DFT results

r2SCAN shifted to the HSE06 gap gives hexagonal K3Ta3O6(BO3)2 (No. 189) a n_⊥c (λ = 589 nm) of 1.94 and a refractive index for 589 nm light polarised parallel to the c-axis of 1.97.
r2SCAN shifted to the HSE06 gap predicts that monoclinic LiYbW2O8 (No. 13) has a refractive index at 589 nm for light polarized at 3° to b of 1.92, a refractive index at 589 nm nearly normal to the bc plane of 1.95 and a refractive index at 589 nm at 4° to the c axis of 2.01.
r2SCAN shifted to the HSE06 gap gives AcRhH6 (R-3m) a n_⊥c (λ = 589 nm) of 2.52 and a refractive index for 589 nm light polarised parallel to the c-axis of 2.53.
r2SCAN shifted to the HSE06 gap gives monoclinic CdH2P2O7 (No. 15) a refractive index at 589 nm at 42° to the c axis of 1.58, an index of refraction at 31° to the a-axis for a wavelength of 589 nm of 1.59 and an index of refraction for b-polarized light (589 nm) of 1.65.
r2SCAN+U+rVV10 shifted to the HSE06 gap gives monoclinic Tl2WBr4Cl2 (No. 12) an index of refraction for b-polarized light (589 nm) of 2.35, an index of refraction at 65° to the a-axis for a wavelength of 589 nm of 2.63 and a refractive index at 589 nm at 18° to the c axis of 2.83.
r2SCAN+U+rVV10 shifted to the HSE06 gap gives hexagonal Cs3W2Cl9 (No. 194) a n_⊥c (λ = 589 nm) of 1.95 and a refractive index for 589 nm light polarised parallel to the c-axis of 2.05.
r2SCAN shifted to the HSE06 gap predicts that LiLa2IrO6 (P21/c) has an index of refraction at 61° to the a-axis for a wavelength of 589 nm of 2.25, a refractive index at 589 nm at 27° to the c axis of 2.12 and an index of refraction for b-polarized light (589 nm) of 2.81.
r2SCAN+rVV10 shifted to the HSE06 gap gives monoclinic C10H8N8Pt (No. 15) a refractive index at 589 nm at 18° to the c axis of 1.73, an index of refraction at 24° to the a-axis for a wavelength of 589 nm of 2.17 and an index of refraction for b-polarized light (589 nm) of 2.47.
r2SCAN shifted to the HSE06 gap + spin-orbit coupling gives orthorhombic Zr2AtBr5 (No. 38) an index of refraction for a-polarized light (589 nm) of 1.08, an index of refraction for b-polarized light (589 nm) of 2.12 and a refractive index for 589 nm light polarised parallel to the c-axis of 2.29.
r2SCAN shifted to the HSE06 gap predicts that stannite Cu2CoSiS4 has a n_⊥c (λ = 589 nm) of 2.98 and a refractive index for 589 nm light polarised parallel to the c-axis of 3.08.
r2SCAN+rVV10 shifted to the HSE06 gap predicts that triclinic C22H18Cr2HgO10 (No. 2) has a refractive index at 589 nm for light polarized at 34° to b of 1.88, an index of refraction at 23° to the a-axis for a wavelength of 589 nm of 1.97 and a refractive index at 589 nm at 27° to the c axis of 2.23.
r2SCAN shifted to the HSE06 gap gives orthorhombic CrThO4(IO3)2 (No. 19) an index of refraction for a-polarized light (589 nm) of 2.09, an index of refraction for b-polarized light (589 nm) of 2.15 and a refractive index for 589 nm light polarised parallel to the c-axis of 2.23.
r2SCAN+U shifted to the HSE06 gap gives Sm2Co(SO4)2(TeO3)2 (P-1) a refractive index at 589 nm at 31° to the c axis of 1.78, a refractive index at 589 nm for light polarized at 57° to b of 1.86 and an index of refraction at 25° to the a-axis for a wavelength of 589 nm of 1.88.
r2SCAN+rVV10 shifted to the HSE06 gap gives Sr14Sn3P12 (R3) a n_⊥c (λ = 589 nm) of 3.46 and a refractive index for 589 nm light polarised parallel to the c-axis of 3.53.
r2SCAN shifted to the HSE06 gap gives RbSO4F (P-1) an index of refraction at 34° to the a-axis for a wavelength of 589 nm of 1.51, a refractive index at 589 nm for light polarized at 18° to b of 1.51 and a refractive index at 589 nm at 58° to the c axis of 1.68.
r2SCAN shifted to the HSE06 gap + spin-orbit coupling predicts that tetragonal LiTlTe2 (No. 122) has a n_⊥c (λ = 589 nm) of 3.56 and a refractive index for 589 nm light polarised parallel to the c-axis of 3.54.